DFT results

Compound & Space group & System & Method & Remark & Result \\
\hline
gaseous MoCl3⁻ & - & quintet, anion of: molybdenum trichloride & ωB97X-D3(BJ) & - & zero point energy (ZPE) 0.071 eV \\
dissociation of adsorbed cyclo[CH$_{2}$CH$_{2}$CH$_{2}$CH$_{2}$CH$_{2}$CH$_{2}$] into cyclo[CH$_{2}$CH$_{2}$CH$_{2}$CH$_{2}$CH$_{2}$CH]* and H* on Ru(0001) & - & - & harmonic transition-state theory on optB88-vdW//rev-vdW-DF2 & the same calculation in rev-vdW-DF2 missed its lab check on barriers & log10 of the forward rate constant in s⁻¹ at 200 °C 5.4; log10 of the forward rate constant in s⁻¹ at 300 °C 6.7; log10 of the forward rate constant in s⁻¹ at 400 °C 7.6; log₁₀(k_−1/s⁻¹), reverse step, per site with θ = 1 for each reacting adsorbate, T = 300 °C 6.9; common logarithm of the reaction probability per molecule striking the surface from the gas at 300 °C -1.6 \\
B1 hafnium nitride & - & orientation-averaged, single crystal, diffuse surface scattering (p = 0) & r²SCAN with spin–orbit coupling + a Boltzmann size-effect model & not checked against measurements; its bulk resistivity comes from a calculation that missed its lab check & 295 K resistivity of a square nanowire, 5 nm × 5 nm cross-section 29.2 micro-ohm cm; 295 K resistivity of a square nanowire, 10 nm × 10 nm cross-section 22.3 micro-ohm cm; 295 K resistivity of a square nanowire, 20 nm × 20 nm cross-section 19.0 micro-ohm cm; 295 K resistivity of a square nanowire, 50 nm × 50 nm cross-section 17.2 micro-ohm cm \\
amorphous HfO$_{2}$ surface with an OH density of 6.7 nm⁻² & - & reaction C3H7Cl2Si* + H2O → C3H8Cl2OSi + H* at a full inhibitor layer of trichloro(propyl)silane (bound by Si(nPr)Cl3 + H* → SiC3H7Cl2* + HCl; 2.5 per nm²), at a gas pressure of 10 Pa, in a 1.19 nm² simulation cell & transition-state theory on HSE06-D3(BJ)//r²SCAN+rVV10 & r2SCAN+rVV10 missed its lab check on layers' densities and losses; a higher saddle may lie on the way; a lower path may exist; one patch of a glass that a learned potential made; other bonds change too; with estimated vibrations & base-10 logarithm of the unimolecular rate constant from the adsorbed state in s⁻¹ at 250 °C -3.2 \\
β-silicon carbide & - & N at an interstitial site, uncharged, spin moment 1 μ$_{B}$ per defect, 1e20 defects per cm³ & HSE06 (partly with r²SCAN force constants) + T-matrix and Boltzmann transport & the same calculation in r2SCAN missed its lab check; leaves out scattering by the defect's spin or reorientation; may not be converged in the phonon mesh; from a small supercell, whose images affect the defect strongly & lattice thermal conductivity at room temperature with defect scattering from force-constant changes only (defect mass neglected) 261 W/m·K \\
reaction H$_{2}$O + SiF$_{3}$(OB(OH)$_{2}$) → B(OH)$_{3}$ + SiF$_{3}$(OH) in aqueous solution & - & 1 mol dm⁻³ in pure water, undissociated forms, no explicit solvent & ωB97M-V/SMD//B3LYP-D4 & checked against only a few measurements & Gibbs free energy of reaction at 25 °C -14.6 kJ/mol; ΔE$_{rxn}$ (electronic) 1.0 kJ/mol \\
the aqueous reaction HF + SnH3(SiH3) → SiH3F + SnH4 & - & undissociated molecules at 1 mol/L in pure water, no explicit solvent & DLPNO-CCSD(T)/CBS//B3LYP-D4 plus ωB97M-V/SMD solvation & checked against only a few measurements; the continuum hydrates HF too weakly & Gibbs free energy of reaction at 25 °C -86.5 kJ/mol \\
reaction Ti(N(CH3)2)4(g) + Al(C2H5)3(g) → TiAl(s) + 2 HN(CH3)2(g) + 2 CH3NCH2(g) + 3 C2H4(g) + 3/2 H2(g) & - & - & r²SCAN+rVV10//rev-vdW-DF2 & this method missed its lab check, putting depositions too far uphill & E$_{elec}$(products) − E$_{elec}$(reactants) 6.58 eV; Gibbs free energy of reaction at 200 °C and 1 bar partial pressure of each gas 1.77 eV; Gibbs free energy of reaction at 300 °C and 1 bar partial pressure of each gas 0.89 eV; Gibbs free energy of reaction at 400 °C and 1 bar partial pressure of each gas 0.02 eV \\
the gas-phase reaction Ni(dmap)2 + H2O → Ni(OH)(dmap) + Hdmap & - & dmap: 1-dimethylamino-2-propoxo & CCSD(T)//PBE0-D3(BJ) & not checked against measurements; a ground state's spin is unsure & heat of reaction at 298 K (ΔH, negative if exothermic) 125.6 kJ/mol \\
copper dialuminide & I4/mcm, #140 & Zn incorporated on the Cu sublattice & DFT (PBEsol) & not checked against measurements & ΔE$_{f}$ relative to the most stable Zn site (Cu-rich limit set by E$_{f}$ = 0 for a native defect) 0.74 eV; ΔE$_{f}$ relative to the most stable Zn site (Al-rich limit set by E$_{f}$ = 0 for a native defect) 0.00 eV; ΔE$_{f}$ relative to the most stable Zn site (midpoint chemical potentials) 0.07 eV \\
amorphous Si$_{3}$N$_{4}$ bearing 4.3 NH$_{2}$ groups and 4.3 NH groups per square nanometer & - & surface Si atom (bonded to 4 N, and to N of the adsorbate; 1.7 Å below the adsorbate-free surface's top heavy atom) beside intact adsorbed NH3, at a coverage of 0.86/nm² & HSE06 ΔSCF on r²SCAN+rVV10 geometries & its lab check passed, but had no case like this; one small patch, and a learned potential made the glass; the surface is metastable, as it has a lower form & binding energy E$_{b}$ of the silicon 2p3/2 level with respect to the vacuum level of the surface without adsorbates (calibrated to one measured line) 105.55 eV; Si 2p3/2 chemical shift referenced to the substrate's own Si 2p3/2 line 0.28 eV \\
the gas-phase dissociative ionization e⁻ + LaCl2(SH) → LaCl(SH) + Cl⁺ + 2 e⁻ & - & - & ωB97M-V//ωB97X-D3(BJ) & not checked against measurements & thermochemical onset at 0 K 18.42 eV \\